Relaxed structures from a DFT study of C on Si's site near the interface of SiO2 on the polar faces of 4H-SiC

They can include metastable forms and reference structures, such as a clean host or a free molecule. Learned potentials proposed many of the starting structures, and made any amorphous part.

A periodic cell (C183H16O126Si239, charge +1, net moment 1 μB), relaxed in HSE06:
564
Lattice="10.6704 11.089 0 -11.524 11.089 0 -0.8096 0.6209 25.9901" pbc="T T T"
C 4.036 4.638 0.509
C 3.628 15.684 0.503
C 3.141 7.631 0.65
C -6.623 12.72 0.639
C 2.718 18.701 0.637
C 0.944 5.302 0.729
C -4.969 6.852 0.713
C 6.126 6.867 0.703
C -2.854 9.029 0.712
C 8.213 9.062 0.656
C -3.59 12.132 0.739
C 7.501 12.142 0.736
C 4.479 12.693 0.688
C 0.514 16.384 0.725
C 1.859 2.382 0.761
C -1.118 3.057 0.794
C -1.937 6.072 0.813
C 0.154 8.289 0.824
C -5.821 9.811 0.784
C 5.27 9.814 0.819
C -8.816 10.551 0.752
C 2.28 10.556 0.795
C -0.705 11.201 0.783
C 10.383 11.213 0.757
C 1.43 13.466 0.787
C -1.537 14.14 0.799
C -4.519 14.978 0.78
C 6.583 14.975 0.799
C -2.371 17.166 0.785
C -0.28 19.381 0.792
Si 2.725 5.85 1.184
Si -7.923 13.985 1.236
Si 2.305 16.923 1.164
Si -6.246 8.08 1.341
Si -4.093 10.324 1.281
Si 6.996 10.343 1.302
Si 3.167 13.977 1.266
Si -5.813 16.216 1.301
Si 5.289 16.211 1.313
Si -3.7 18.421 1.333
Si 1.439 19.901 1.344
Si 0.58 3.58 1.389
Si -2.383 4.326 1.405
Si -3.27 7.32 1.359
Si 4.846 8.079 1.361
Si 1.86 8.813 1.375
Si -1.147 9.498 1.393
Si -7.095 11.039 1.355
Si 3.991 11.026 1.41
Si -10.093 11.75 1.376
Si 0.993 11.751 1.411
Si -4.958 13.261 1.35
Si 6.148 13.267 1.378
Si 0.15 14.667 1.403
Si -2.814 15.412 1.389
Si -0.681 17.674 1.43
Si -1.577 20.599 1.357
Si -0.252 6.583 1.451
Si -1.923 12.455 1.512
Si 9.174 12.463 1.502
C 2.73 5.842 3.131
C 2.306 16.922 3.119
C -3.243 7.317 3.24
C -6.24 8.069 3.22
C 4.856 8.069 3.233
C -4.086 10.311 3.196
C 7.01 10.315 3.203
C -7.087 11.034 3.235
C -4.953 13.239 3.235
C -7.925 13.986 3.16
C 3.174 13.979 3.179
C -5.817 16.202 3.196
C 5.28 16.196 3.206
C -3.669 18.417 3.217
C 1.455 19.89 3.227
C -1.554 20.611 3.241
C 0.597 3.608 3.265
C -2.382 4.359 3.272
C -0.241 6.57 3.3
C 1.883 8.803 3.253
C -1.121 9.52 3.271
C 4.009 11.031 3.271
C -10.08 11.755 3.254
C 1.017 11.755 3.281
C -1.945 12.477 3.342
C 9.151 12.478 3.334
C 6.145 13.238 3.253
C 0.17 14.696 3.274
C -2.809 15.449 3.26
C -0.672 17.66 3.281
Si 2.321 4.123 3.824
Si 4.427 6.336 3.833
Si -4.526 8.571 3.84
Si 6.572 8.57 3.843
Si -6.235 14.475 3.843
Si 1.893 15.212 3.83
Si -4.105 16.687 3.849
Si 4 17.428 3.828
Si 1.051 18.156 3.844
Si 0.19 1.895 3.921
Si -0.671 4.843 3.9
Si -3.679 5.595 3.864
Si 1.476 7.068 3.865
Si -1.537 7.803 3.897
Si -7.512 9.305 3.862
Si 3.583 9.3 3.889
Si 0.594 10.024 3.898
Si -2.395 10.75 3.907
Si 8.707 10.752 3.902
Si -5.376 11.517 3.86
Si 5.721 11.518 3.881
Si -8.361 12.266 3.852
Si 2.732 12.265 3.88
Si -0.241 12.985 3.935
Si -3.249 13.724 3.891
Si 7.852 13.724 3.9
Si 4.862 14.475 3.859
Si -1.1 15.934 3.894
Si -1.963 18.895 3.881
Si 0.169 21.113 3.872
C 2.33 4.125 5.732
C 4.44 6.342 5.732
C -4.521 8.565 5.736
C 6.577 8.566 5.737
C -6.225 14.47 5.74
C 1.904 15.212 5.737
C -4.095 16.688 5.739
C 4.012 17.43 5.728
C 1.054 18.159 5.739
C 0.187 1.896 5.792
C -0.668 4.848 5.775
C -3.669 5.595 5.751
C 1.481 7.072 5.755
C -1.526 7.806 5.776
C -7.505 9.303 5.754
C 3.593 9.302 5.774
C 0.607 10.028 5.786
C -2.388 10.754 5.784
C 8.71 10.754 5.778
C -5.369 11.505 5.75
C 5.729 11.505 5.765
C -8.355 12.261 5.753
C 2.742 12.26 5.773
C -0.24 12.986 5.803
C -3.242 13.722 5.769
C 7.856 13.72 5.776
C 4.872 14.468 5.752
C -1.095 15.939 5.769
C -1.953 18.897 5.762
C 0.178 21.117 5.765
Si 0.629 3.627 6.381
Si -2.382 4.361 6.378
Si 2.751 5.842 6.387
Si -0.228 6.578 6.377
Si -3.246 7.328 6.366
Si -6.226 8.066 6.369
Si 4.873 8.065 6.378
Si 1.894 8.796 6.401
Si -1.101 9.531 6.407
Si -4.096 10.277 6.396
Si 7.004 10.276 6.402
Si -7.074 11.025 6.386
Si 4.024 11.025 6.404
Si -10.055 11.755 6.398
Si 1.04 11.756 6.415
Si -1.96 12.484 6.389
Si 9.14 12.484 6.388
Si -4.952 13.226 6.375
Si 6.147 13.226 6.387
Si -7.923 13.98 6.383
Si 3.173 13.981 6.397
Si 0.201 14.718 6.384
Si -2.809 15.451 6.371
Si -5.806 16.2 6.359
Si 5.29 16.2 6.365
Si 2.323 16.932 6.383
Si -0.655 17.667 6.367
Si -3.67 18.417 6.362
Si 1.467 19.885 6.382
Si -1.526 20.619 6.397
C -0.216 6.583 8.249
C -3.24 7.333 8.238
C -2.798 15.448 8.246
C -5.802 16.202 8.24
C 5.294 16.2 8.245
C -0.644 17.672 8.241
C -3.667 18.423 8.235
C 0.641 3.628 8.256
C -2.371 4.358 8.252
C 2.755 5.843 8.281
C -6.216 8.064 8.261
C 4.882 8.065 8.27
C 1.902 8.798 8.287
C -1.091 9.536 8.287
C -4.088 10.28 8.285
C 7.009 10.28 8.29
C -7.068 11.021 8.28
C 4.029 11.022 8.296
C -10.05 11.759 8.286
C 1.047 11.76 8.301
C -1.953 12.481 8.258
C 9.145 12.48 8.257
C -4.948 13.216 8.255
C 6.149 13.215 8.265
C -7.915 13.975 8.279
C 3.181 13.975 8.291
C 0.213 14.718 8.259
C 2.327 16.93 8.278
C 1.474 19.885 8.271
C -1.518 20.624 8.279
Si -1.059 3.105 8.849
Si -1.938 6.116 8.827
Si -1.487 14.195 8.849
Si -4.536 14.947 8.832
Si 6.561 14.947 8.84
Si -2.365 17.205 8.823
Si 1.05 5.346 8.912
Si -4.937 6.831 8.887
Si -7.913 7.565 8.912
Si 3.185 7.567 8.921
Si 0.195 8.302 8.908
Si -2.805 9.047 8.905
Si -5.793 9.784 8.917
Si 5.306 9.785 8.929
Si -8.769 10.522 8.908
Si 2.328 10.523 8.927
Si -11.764 11.266 8.906
Si -0.669 11.267 8.914
Si -3.654 12.008 8.915
Si 7.444 12.007 8.921
Si -6.645 12.741 8.934
Si 4.452 12.741 8.948
Si -9.617 13.49 8.921
Si 1.478 13.491 8.931
Si -7.493 15.697 8.915
Si 3.602 15.698 8.92
Si 0.622 16.436 8.911
Si -5.363 17.921 8.889
Si -0.233 19.39 8.898
Si -3.231 20.136 8.905
C -1.039 3.092 10.708
C -1.93 6.121 10.672
C -1.468 14.183 10.707
C -4.537 14.937 10.68
C 6.56 14.934 10.688
C -2.359 17.212 10.669
C 1.056 5.343 10.818
C -4.926 6.827 10.779
C -7.901 7.566 10.815
C 3.197 7.57 10.825
C 0.2 8.296 10.797
C -2.797 9.045 10.796
C -5.784 9.782 10.817
C 5.313 9.787 10.832
C -8.765 10.522 10.794
C 2.332 10.526 10.815
C -11.762 11.273 10.795
C -0.665 11.276 10.803
C -3.643 12.012 10.821
C 7.455 12.011 10.829
C -9.612 13.499 10.824
C 1.484 13.5 10.835
C -7.482 15.698 10.818
C 3.614 15.698 10.824
C 0.627 16.432 10.819
C -5.356 17.921 10.783
C -0.231 19.384 10.786
C -3.227 20.136 10.799
C -6.641 12.739 10.86
C 4.457 12.74 10.875
Si -2.36 4.353 11.09
Si -2.789 15.445 11.088
Si -5.322 5.092 11.387
Si -0.253 6.561 11.398
Si -3.21 7.299 11.385
Si -9.196 8.798 11.411
Si 1.903 8.801 11.431
Si -1.079 9.544 11.398
Si -4.073 10.28 11.433
Si 7.023 10.282 11.448
Si -10.046 11.763 11.399
Si 1.048 11.766 11.416
Si -4.915 13.254 11.444
Si -5.749 16.182 11.383
Si -0.681 17.651 11.396
Si -3.639 18.389 11.387
Si -1.507 20.632 11.394
Si -1.504 1.425 11.454
Si 0.61 3.623 11.454
Si 2.77 5.845 11.452
Si -6.189 8.056 11.454
Si 4.905 8.063 11.467
Si -7.07 10.997 11.469
Si 4.028 11.001 11.493
Si -1.934 12.517 11.453
Si 6.184 13.251 11.457
Si -7.918 13.99 11.494
Si 3.178 13.992 11.504
Si 0.179 14.712 11.46
Si 2.341 16.933 11.454
C -2.347 4.336 12.813
C -2.776 15.428 12.81
C -5.268 5.077 13.266
C -0.274 6.532 13.298
C -3.185 7.267 13.278
C -9.207 8.793 13.284
C 1.891 8.798 13.31
C -1.069 9.56 13.267
C -4.067 10.279 13.318
C 7.028 10.283 13.34
C -10.033 11.764 13.253
C 1.059 11.769 13.275
C -5.697 16.171 13.259
C -0.703 17.621 13.297
C -3.615 18.359 13.281
C -1.498 20.646 13.263
C -1.501 1.452 13.431
C 0.578 3.629 13.407
C 2.798 5.861 13.354
C -6.161 8.047 13.389
C 4.928 8.06 13.407
C -7.064 10.976 13.388
C 4.033 10.985 13.42
C -1.932 12.545 13.428
C -4.894 13.267 13.373
C 6.206 13.263 13.391
C 0.145 14.716 13.415
C 2.367 16.947 13.359
C -7.93 14.01 13.456
C 3.166 14.012 13.463
Si -0.892 4.793 13.841
Si -3.448 5.436 13.786
Si -1.491 7.814 13.843
Si -1.324 15.883 13.842
Si -3.878 16.526 13.785
Si -1.92 18.903 13.845
Si -2.729 2.881 13.873
Si -6.529 6.293 13.919
Si 4.57 6.301 13.915
Si 1.432 7.069 13.899
Si -10.465 10.044 13.874
Si 0.628 10.049 13.896
Si -2.36 10.779 13.92
Si 8.742 10.774 13.932
Si -8.346 12.232 13.948
Si -3.161 13.972 13.868
Si 1.005 18.161 13.895
Si 0.244 1.873 13.976
Si 2.264 4.2 14.036
Si -4.421 8.526 13.95
Si 6.674 8.526 13.963
Si -7.52 9.207 14.007
Si 3.571 9.221 14.049
Si -5.343 11.518 13.953
Si 5.754 11.521 13.995
Si 2.744 12.241 13.97
Si -0.195 12.964 14
Si -6.163 14.505 13.952
Si 4.934 14.501 13.96
Si 1.831 15.285 14.043
C -2.365 4.409 15.128
C -2.799 15.497 15.126
H 1.276 7.133 15.348
H 0.851 18.233 15.344
O -6.285 6.145 15.55
O 4.834 6.177 15.542
O -1.547 7.948 15.472
O -10.407 10.21 15.518
O 0.692 10.221 15.543
O -2.353 10.523 15.55
O -1.977 19.03 15.476
O 0.472 1.661 15.632
O -4.092 8.566 15.581
O 7 8.561 15.594
O -7.713 8.9 15.618
O 8.747 10.509 15.564
O -5.446 11.53 15.57
O 5.645 11.541 15.624
O -8.54 12.103 15.578
O 2.543 12.134 15.604
O -5.986 14.725 15.581
O 5.105 14.702 15.591
O 2.031 4.507 15.653
O 3.376 8.972 15.681
O 0.011 12.747 15.664
O 1.593 15.563 15.664
Si -2.598 9.014 16.113
Si -3.028 20.087 16.128
H -2.381 4.458 16.212
Si -9.963 11.625 16.203
Si 1.122 11.643 16.23
H -2.817 15.536 16.211
Si -6.291 16.017 16.504
Si 4.783 15.987 16.518
H -0.611 1.837 16.945
Si 2.458 5.177 17.072
O 2.513 6.79 17.079
Si -7.923 8.207 17.076
Si 3.113 8.293 17.142
Si -5.278 11.839 17.13
H -1.118 12.838 17.101
Si 2.01 16.202 17.099
O 2.068 17.818 17.096
Si 5.848 11.831 17.188
O -4.052 12.873 17.303
O 7.058 12.885 17.337
O 3.486 15.633 17.413
O -7.596 15.687 17.395
O -5.204 16.387 17.636
O -4.799 5.251 17.654
O -2.326 8.977 17.679
O -6.61 12.548 17.736
O -2.771 20.03 17.697
O -0.991 1.633 17.811
O -6.465 8.146 17.756
O -9.841 11.481 17.804
O 1.264 11.512 17.836
O 4.534 8.281 17.906
O -4.997 10.411 17.852
O 6.157 10.411 17.916
O 4.532 12.475 17.9
O -8.866 9.112 18.014
O -1.499 12.631 17.964
O 2.087 9.115 18.094
Si -2.389 2.204 18.305
O 1.569 4.658 18.314
O 1.125 15.642 18.334
Si -2.91 13.255 18.379
O -2.324 3.818 18.471
O -2.783 14.878 18.504
Si -5.479 9.071 18.627
O -2.116 6.506 18.669
Si 5.635 9.11 18.724
O -2.525 17.589 18.74
Si -2.665 8.01 18.92
Si -9.527 10.289 18.881
Si 1.52 10.352 18.964
Si -3.105 19.088 18.958
O -4.269 8.101 19.074
Si -6.91 13.318 19.131
O -4.716 19.162 19.103
Si -5.592 16.129 19.229
Si -5.176 5.036 19.253
Si 4.178 13.296 19.252
O 2.607 13.646 19.311
O -8.451 13.766 19.278
O -5.949 14.566 19.38
Si -2.351 5.105 19.452
O 5.098 14.574 19.471
Si -2.787 16.167 19.486
O -0.236 20.896 19.546
Si 1.985 3.799 19.632
Si 1.487 14.751 19.65
H -6.222 5.937 19.726
O 0.131 10.094 19.725
O 7.983 12.556 19.72
H -6.657 17.005 19.707
O -3.371 12.567 19.771
O -6.233 9.558 19.956
O -3.82 5.236 20.115
O 5.002 9.646 20.122
O -8.561 10.687 20.135
O -4.262 16.333 20.129
O 0.638 3.087 20.16
O -1.965 8.591 20.237
O 2.597 10.661 20.192
O 0.123 14.053 20.175
O -6.525 12.26 20.279
O -2.456 19.734 20.279
O 4.555 12.316 20.507
O -1.248 4.899 20.608
Si -7.015 10.775 20.647
O -1.69 15.924 20.64
Si -0.99 9.722 20.827
Si 4.113 10.805 20.752
Si -1.262 20.698 20.76
O 2.51 4.774 20.851
O 2.05 15.666 20.888
Si 8.628 12.252 21.15
O -1.855 22.126 21.224
Si -0.393 3.689 21.253
O -1.888 10.977 21.297
Si -2.878 12.259 21.27
Si -0.922 14.647 21.276
O -1.348 2.497 21.713
O -1.987 13.538 21.724
O 1.084 6.796 21.762
O 0.685 17.683 21.796
O 7.295 11.854 22.05
O -0.553 20.009 22.036
Si 1.721 5.353 22.15
O -0.257 9.066 22.112
O -6.577 10.679 22.204
O -4.192 12.042 22.21
Si 1.266 16.226 22.191
O 4.567 10.581 22.409
O 0.497 4.314 22.462
O 0.01 15.219 22.49
Si 0.179 7.676 22.775
Si -0.189 18.63 22.766
Si -5.493 11.54 23.062
O -1.126 6.801 23.212
O -1.549 17.841 23.199
C 5.001 11.214 23.433
O 2.569 5.604 23.501
O 2.152 16.404 23.53
O 4.493 12.328 23.768
O -6.338 12.669 23.826
O -2.31 4.496 24.125
O 1.102 7.97 24.079
O -2.729 15.542 24.121
O 0.731 18.902 24.071
O 6.558 8.357 24.249
O 5.922 10.759 24.177
O -7.497 14.786 24.219
O -1.373 2.087 24.33
O -6.014 5.972 24.323
O -7.184 8.165 24.283
O -4.454 8.249 24.303
O 3.889 8.206 24.285
O -8.807 10.071 24.323
O 8.5 10.551 24.269
O -4.963 10.662 24.298
O -1.784 13.118 24.339
O 3.872 14.692 24.262
O -6.456 17.091 24.328
O 2.38 10.16 24.377
O -2.425 10.379 24.358
O -11.183 11.222 24.35
O -0.044 11.218 24.364
O -8.94 12.634 24.363
O 2.086 12.724 24.44
Si -1.523 5.899 24.486
Si -1.97 16.957 24.479
Si 3.316 16.17 24.624
Si -7.861 16.274 24.618
Si -7.497 13.285 24.743
Si -5.802 7.501 24.837
Si 5.264 7.525 24.836
Si -8.679 8.53 24.781
Si 2.401 8.587 24.802
Si -3.821 9.677 24.849
Si 7.185 9.761 24.796
Si 3.56 13.25 24.835
Si -9.662 11.294 24.899
Si -1.507 11.625 24.913
Si 9.562 11.682 24.887
Si 1.435 11.326 24.956
Si -2.355 3.154 25.061
Si -2.751 14.205 25.067
O -0.118 5.674 25.306
O 6.956 13.244 25.339
O -0.575 16.742 25.312
O -3.023 17.862 25.335
O -2.549 6.792 25.374
O -4.097 13.224 25.354
H 0.969 3.016 25.656
H -0.668 8.866 25.72
H -6.654 10.439 25.681
H 4.381 10.433 25.724
H 0.535 14.1 25.684
H -5.296 15.588 25.677
H 5.81 15.581 25.696
H -1.097 19.949 25.687
